amorphous InGaZnO4 of low density (5.53 g/cm³), O atom (of a hydroxyl; neighbours Ga at 1.92 Å (which has 4 O), Zn at 1.96 Å (4 O), Zn at 2.39 Å (5 O); H at 0.974 Å; 0.97 Å from the defect) at interstitial H (charge +1; as a hydroxyl; nearest metals Zn at 2.3 Å, Ga at 2.4 Å, Zn at 2.8 Å, Zn at 2.9 Å and Zn at 3.1 Å), 1 eV broadening, energy scale calibrated to ZnO's measured peak by r2SCAN with half a core hole (remark: such values missed their lab check; a learned potential made the glass) -> oxygen K-edge XAS onset (0.25 Mb cross-section threshold) 534.52 eV, O K-edge XAS centroid (528–548 eV) 540.35 eV, location of the 1st of 2 maxima in the O K-edge absorption cross-section 536.8 eV, O K-edge NEXAFS peak energy (2nd peak out of 2) 540.1 eV